Calculated properties

Tl₂K₂S₃ in C2/m; r2SCAN+rVV10; mean atoms-in-molecules (AIM) charge on K: 0.82 e; mean atoms-in-molecules (AIM) charge on Tl: 0.64 e; mean atoms-in-molecules (AIM) charge on S: -0.97 e
PuKO₃ in Pm3̄m; r2SCAN+U; mean atoms-in-molecules (AIM) charge on K: 0.85 e; mean atoms-in-molecules (AIM) charge on Pu: 2.64 e; mean atoms-in-molecules (AIM) charge on O: -1.16 e
Au₄La₃Ge₄ in Immm; r2SCAN; mean atoms-in-molecules (AIM) charge on La: 1.63 e; mean atoms-in-molecules (AIM) charge on Au: -0.93 e; mean atoms-in-molecules (AIM) charge on Ge: -0.29 e
PtPb₂F₈ in C2/m; r2SCAN; mean atoms-in-molecules (AIM) charge on Pb: 1.67 e; mean atoms-in-molecules (AIM) charge on Pt: 2.04 e; mean atoms-in-molecules (AIM) charge on F: -0.67 e
manganese(II) pyrovanadate in P2₁/c; r2SCAN+U; mean atoms-in-molecules (AIM) charge on Mn: 1.63 e; mean atoms-in-molecules (AIM) charge on V: 2.30 e; mean atoms-in-molecules (AIM) charge on O: -1.12 e
PaBi₂LiO₆ in P2₁/c; r2SCAN; mean atoms-in-molecules (AIM) charge on Li: 0.91 e; mean atoms-in-molecules (AIM) charge on Bi: 1.89 e; mean atoms-in-molecules (AIM) charge on Pa: 2.96 e; mean atoms-in-molecules (AIM) charge on O: -1.27 e
Sc₂MnSe₄ in C2/m; r2SCAN; mean atoms-in-molecules (AIM) charge on Mn: 1.20 e; mean atoms-in-molecules (AIM) charge on Sc: 1.79 e; mean atoms-in-molecules (AIM) charge on Se: -1.20 e
Pt₁₄MnCr in P4/mmm; r2SCAN; mean atoms-in-molecules (AIM) charge on Cr: 1.22 e; mean atoms-in-molecules (AIM) charge on Mn: 1.14 e; mean atoms-in-molecules (AIM) charge on Pt: -0.17 e
Cu₃HfSc₂ in Cmmm; r2SCAN; mean atoms-in-molecules (AIM) charge on Sc: 1.50 e; mean atoms-in-molecules (AIM) charge on Hf: 1.36 e; mean atoms-in-molecules (AIM) charge on Cu: -1.46 e
Rh₃CrSe₄ in P4̄3m; r2SCAN; mean atoms-in-molecules (AIM) charge on Cr: 1.00 e; mean atoms-in-molecules (AIM) charge on Rh: 0.06 e; mean atoms-in-molecules (AIM) charge on Se: -0.29 e
Sr2SmCu2NbO8 in I4/mcm; r2SCAN+U; mean atoms-in-molecules (AIM) charge on Sr: 1.64 e; mean atoms-in-molecules (AIM) charge on Sm: 2.18 e; mean atoms-in-molecules (AIM) charge on Cu: 1.11 e; mean atoms-in-molecules (AIM) charge on Nb: 2.86 e; mean atoms-in-molecules (AIM) charge on O: -1.32 e
Sc3Pd4Ge4 in Immm; r2SCAN; mean atoms-in-molecules (AIM) charge on Sc: 1.61 e; mean atoms-in-molecules (AIM) charge on Pd: -0.72 e; mean atoms-in-molecules (AIM) charge on Ge: -0.49 e
Hg₂SrLiF₈ in P1̄; r2SCAN; mean atoms-in-molecules (AIM) charge on Li: 0.93 e; mean atoms-in-molecules (AIM) charge on Sr: 1.73 e; mean atoms-in-molecules (AIM) charge on Hg: 1.47 e; mean atoms-in-molecules (AIM) charge on F: -0.70 e
CuTeBr in P2₁/c; r2SCAN+rVV10; mean atoms-in-molecules (AIM) charge on Cu: 0.43 e; mean atoms-in-molecules (AIM) charge on Te: 0.10 e; mean atoms-in-molecules (AIM) charge on Br: -0.52 e
C₁₄H₁₀N₄ in P2₁/c; r2SCAN+rVV10; mean atoms-in-molecules (AIM) charge on C: 0.29 e; mean atoms-in-molecules (AIM) charge on H: 0.12 e; mean atoms-in-molecules (AIM) charge on N: -1.32 e
C₁₄H₁₄N₂O₄ in P1̄; r2SCAN+rVV10; mean atoms-in-molecules (AIM) charge on C: 0.39 e; mean atoms-in-molecules (AIM) charge on H: 0.16 e; mean atoms-in-molecules (AIM) charge on O: -1.26 e; mean atoms-in-molecules (AIM) charge on N: -1.34 e